First-principles data

[r²SCAN] monoclinic ordered SnHf0.25Zr0.75S3 (No. 6): directional harmonic mean hole mass ⟨1/m_h*⟩⁻¹ = 0.691 m_e, ΔE_mix vs. Pnma SnZrS3 and Pnma SnHfS3 = 0.215 meV/atom
[r²SCAN+D3(BJ)] rhombohedral uranium difluoride dioxide (No. 166), two-dimensional (2D) nanosheet, 2-layer-thick film: directional harmonic mean hole mass ⟨1/m_h*⟩⁻¹ = 4.662 m_e